* RbBC4N4 (space group I41/a): r2SCAN (remark: The slope is steeper than 3 meV/K, far beyond any that we have tested, so it's doubtful) temperature coefficient of the conduction band edge at 300 K (fixed lattice) -1.37 meV/K, fixed-lattice zero-point renormalisation of the conduction band edge -533 meV, CB edge energy shift ΔE<sub>c</sub> at 300 K excluding lattice expansion -830 meV
* In<sub>3</sub>AlO<sub>6</sub> (space group R-3, No. 148): r2SCAN temperature coefficient of the conduction band edge at 300 K (fixed lattice) -0.19 meV/K, fixed-lattice zero-point renormalisation of the conduction band edge -117 meV, CB edge energy shift ΔE<sub>c</sub> at 300 K excluding lattice expansion -145 meV
* arsenopyrite-type RhP2 (space group P21/c): r2SCAN temperature coefficient of the valence band edge at 300 K (fixed lattice) 0.14 meV/K, zero-point shift ΔE<sub>VBM</sub> without lattice expansion 38 meV, valence band edge shift at 300 K (fixed lattice) 63 meV
* yttrium tantalate (space group P2<sub>1</sub>/c, No. 14): r2SCAN temperature coefficient of the valence band edge at 300 K (fixed lattice) 0.49 meV/K, zero-point shift ΔE<sub>VBM</sub> without lattice expansion 314 meV, valence band edge shift at 300 K (fixed lattice) 397 meV